Computed values

Compound & Symmetry & Method & Remark & Result \\
\hline
K$_{2}$TaRuO$_{6}$ & Fm$\bar{3}$m & TM & not the ground state; doubtful & E$_{f}$ -2.00 eV per atom \\
ordered MoSi$_{0.5}$Ge$_{0.5}$ & Cmmm & hybrid DFT (HSE06) & - & calculated electronic band gap 0.00 eV \\